First-principles data

According to r2SCAN, Pd3Rh2La (Cmmm) has a width of the hyperbolic frequency range of 0.00 eV and a mean imaginary dielectric constant ε₂ due to interband transitions at wavelengths of 800 to 2500 nm of 41. At the r²SCAN+rVV10 level, C16H21N3 (Cc) shows a mean C Bader volume of 9.6 Å³, a mean H Bader volume of 6.7 Å³ and a mean N Bader volume of 14.1 Å³.